Computed values

Formula; Symmetry; Theory; Remark; Mean electron effective mass [electron masses]
Li3GaAlInO6; Cm; DFT-r2SCAN; -; 0.47
K4SeS4; P-43m, No. 215; DFT-PBE; -; 1.47
GaAl2AsSb2; P3m1, No. 156; DFT-r2SCAN; -; 0.07
ordered In0.75Ga0.25Se; Cm, No. 8; revPBE+D3(BJ); -; 0.08
Sn4Ge4SSe5Te2; Pm, No. 6; rev-vdW-DF2; -; 0.27
K8Sn3SiO12; Pm, No. 6; DFT-r2SCAN; -; 0.46
Al2Cl5F; I4/mmm, No. 139; DFT-PBEsol; -; 0.25
SrPbMgMoO6; I-4; DFT-PBE; -; 1.26
Hf2ZrSnO8; Pm; DFT-PBE; -; 0.46
Hf2SnS6; C2/m; PW91; doubtful; 0.61